* bare monoclinic HfO2(001), surface Hf atom (bonded to 4 O and H; 0.9 Å below the adsorbate-free surface's top heavy atom) beside intact adsorbed B2H6, coverage 0.95 per nm²: PBEsol ΔSCF on r2SCAN+rVV10 geometries (remark: its lab check passed, but had no case like this; the surface is metastable, as it has a lower form; its calibration, in a metal, may not carry over; at best metastable, as a reacted form is lower; a bond of the surface opens; less sure for a transition metal in a compound) core-level Hf 4f7/2 binding energy (from the vacuum level of the adsorbate-free surface, calibrated to one measured line) 22.10 eV